At the GGA-PBEsol level, the band of the umbrella of CH3 bonded to Si (3 modes per cell) at the reacting site after the step N-H* + SiMe3(NMe2) → N-SiMe3* + HNMe2 on α-cristobalite SiO2(101) slab bearing 4.9 NH2 per square nanometer of surface (cell area 1.6 nm²) (remark: not checked against measurements; one of several forms of this termination; the product may have lower forms; rough, from few k-points) shows an infrared intensity (per cell, summed over both in-plane directions) of 140 km/mol.
According to GGA-PBEsol, the band of the O-H stretch of OH bonded to Hf (one mode per cell) at the reacting site before the step O-H* + HfCl4 → O-HfCl3* + HCl on HfO2(-111) (monoclinic, hydroxylated, terminal OH 2.3/nm², bridging OH 2.3/nm²) (cell area 1.3 nm²) (remark: not checked against measurements) has an infrared intensity (per cell, field normal to the surface) of 10 km/mol.
At the rev-vdW-DF2 level, the band of the bend of SiH bonded to three Si (6 modes per cell) at the reacting site before the step Si-H* + Si(nPr)Cl3 → Si-Si(nPr)Cl2* + HCl on Si(100)-(2×1), with one H on each dimer atom (1.2 nm² cell) (remark: not checked against measurements) shows an infrared intensity (per cell, field normal to the surface) of 0.7 km/mol.
According to r²SCAN+rVV10, the band of the Si-N stretch of NH2 bonded to Si (mixed with the motion of the slab's own bonds; 2 modes per cell) at the reacting site before the step N-MoF5* + NH3 → N-MoF4(NH2)* + HF (earlier: MoF6 binds at N-H and loses F as HF; one surface proton had also moved) on (0001)-oriented β-Si3N4 with 6.0 NH2 and 6.0 NH surface species per nm² (cell area 1.5 nm²) (remark: not checked against measurements) has an infrared intensity (per cell, field normal to the surface) of 23 km/mol.
According to r²SCAN+rVV10, the band of the antisymmetric N-H stretch of NH2 bonded to Al (one mode per cell) at the reacting site after the step N-H* + Hf(NEtMe)4 → N-Hf(NEtMe)3* + HNEtMe on (10-10) face of AlN whose topmost Al atoms each carry one NH2 and whose topmost N atoms each carry one H (cell area 0.9 nm²) (remark: not checked against measurements; noisy force constants; the product may have lower forms) has an infrared intensity (per cell, field normal to the surface) of 0.6 km/mol.
According to r²SCAN+rVV10, the band of the bend of H bonded to Ge and Si (the higher in wavenumber of 2 such; one mode per cell) at the reacting site after the step SiH3* → SiH* + H2(g) (at two bonded surface atoms (Ge-SiH3 and Ge-H)) on otherwise H-terminated Ge(110) (cell area 1.4 nm²) (remark: not checked against measurements; this method's intensities are noisy on Si and Ge, and weak ones by twofold or more; the product may have lower forms) has an infrared intensity (per cell, field normal to the surface) of 0.2 km/mol.
According to r²SCAN+rVV10, the band of the bend of OH bonded to two Al (the 3rd highest in wavenumber of 4 such; 2 modes per cell) at the reacting site after the step O-H* + MoOCl4 → O-MoOCl3* + HCl on hydroxylated α-Al2O3(0001) surface with 15.3 bridging OH groups per nm² (cell area 1.4 nm²) (remark: not checked against measurements; the product may have lower forms; less sure, as it couples to atoms that were held) has an infrared intensity (per cell, field normal to the surface) of 37 km/mol.